First-principles data

* Ca-Y-Cu compound CaY2Cu6 [#191]: HISS density of states within about 0.2 eV of the Fermi level 0.417 states/eV per atom
* ordered CaSnSe1.5S0.5 [#139]: B3PW91 energy of mixing from CaSnS2 and CaSnSe2 in the P4/mmm structure 3.893 meV/atom
* ordered BaAg2Sn1.5Ge0.5 [#115], neutral Ge_{i}, 30-site supercell, all Δμ = 0 relative to the elemental phases: r²SCAN (remark: doubtful: it includes the strain energy of another functional's geometry) formation energy 1.75 eV
* ordered Al0.625In0.375 [#38]: PBEsol formation energy 0.17 eV per atom
* Sr2Pt3AuSi4 (strontium platinum gold silicide) [#115], neutral V_{Si} (site 2 of 3), 40-site supercell, all Δμ = 0 relative to the elemental phases: OFR2 (remark: doubtful: it includes the strain energy of another functional's geometry) formation energy 1.44 eV
* LaTiGe3 [P63/mmc], neutral B interstitial, 30-atom cell: LAK density of states within about 0.4 eV of the Fermi level 0.363 states/eV per atom
* TiSiC2 [#160], vanadium on the titanium site (site 2 of 2), site fraction 1/8: r²SCAN lattice constant a 3.175 Å, lattice constant c 31.89 Å, mean distance from the doped site to its 4 nearest neighbours 1.927 Å, change in volume per atom -0.937 %
* ordered PdSe0.5S1.5 [#4]: HSE06 (remark: doubtful: it relaxed to a cell whose proportions differ from the given one's by over 8%) volume 22.9 Å³ per atom
* La3B2N4 [#71], (100) face, film 5.4 angstroms in thickness: HSE06 calculated band gap 0.00 eV
* Mg-Hf-Zr compound Mg3Hf3Zr [#176]: r2SCAN+SOC calculated band gap 0.00 eV
* Y4Co4InGa [C2]: LDA (remark: doubtful: it includes the strain energy of another functional's geometry) formation energy -0.35 eV per atom
* InGa3P4 [Pm-3m]: optB88-vdW volume 19.1 Å³ per atom
* monoclinic yttrium sesquioxide, H_{O} (site 5 of 5), site fraction 1/18: PBEsol calculated widest gap near the Fermi level 3.500 eV, calculated gap between filled and empty levels 0.267 eV [measured: undoped Y2O3 (Ia-3): band gap 5.6 eV (approximate value)]
* barium copper sulfide fluoride (BaCuSF), (100) thin film, approx. thickness 8 Å, Br instead of the outermost F: N12-SX ionization potential 5.26 eV
* Co-Pt-Ni-Al compound Co2Pt2NiAl5 [#38]: HSE06 formation energy -0.82 eV per atom
* Mn-Co-Ni compound MnCo4Ni8 [#12]: MEAM (force field) shear modulus (Hill average) 84.67 GPa, Young's modulus (Hill average) 221.3 GPa, Poisson's ratio (Hill average) 0.307, longitudinal speed of sound in a polycrystal 5.891 km/s, transverse speed of sound in a polycrystal 3.109 km/s, elastic Debye temperature 464.1 K